{"compound": "NbBr₅ adsorbate on Si-terminated NbSi₂(101̄2) bearing 9.8 H atoms nm⁻²", "system": "in-plane cell area 1.53 nm²", "method": "rev-vdW-DF2", "remark": "the surface itself rearranges; the layer rearranges into a higher form than its reference, and a lower one may exist; it may split as it lands", "closest Nb(ads)–Si(surf) contact [Å]": 2.54, "shortest Nb(adsorbate)–Nb(surface) bond length [Å]": 3.37, "closest Br(ads)–Si(surf) contact [Å]": 2.34, "closest Br(ads)–Nb(surf) contact [Å]": 2.67, "r_max(Nb–Br), adsorbate-internal bonds [Å]": 2.83}